Calculated properties

| Formula | System | Method | Remark | Electric quadrupole interaction constant C_Q(⁶⁷Zn) [MHz] |
|---|---|---|---|---|
| InGaZnO4 in the amorphous state | Zn atom (bonded to 5 O; to 4 O without the defect; 2.61 Å from the defect) at an O vacancy holding two H (charge +2; as one H on metal and a hydroxyl; the missing O was bonded to 2 In, 1 Ga and 1 Zn; nearest metals Ga at 2.0 Å, In at 2.2 Å, Zn at 2.5 Å, In at 2.5 Å and Zn at 3.2 Å) | HSE06 on r2SCAN geometries | such values missed their lab check; a learned potential made the glass; the sign means little, as η is near 1 | 14.0 |